Calculations on tetragonal Na₂NiCl₄ (I4₁/amd) (AFM, alternating (001) planes) with GGA-PBE yield a magnetic moment of 0.00 Bohr magnetons per atom.

With r²SCAN, we obtain for trigonal Pb₃Fe₂Si₄O₁₄ (P321) a magnetic moment of 0.00 Bohr magnetons per atom.

Calculations on Mo4GaSe8 (F-43m) (+0.5% biaxial strain in the (111) plane) with GGA-PBEsol (remark: doubtful: the cells may differ in a second way, such as a distortion that only some of them made, so their differences needn't come from the stated change) yield a magnetic moment of 0.07 Bohr magnetons per atom.

Calculations on Ce3TaO6Cl3 (P63/m) (+1.6% biaxial strain in the (0001) plane) with GGA-PBEsol yield a magnetic moment of 0.15 Bohr magnetons per atom.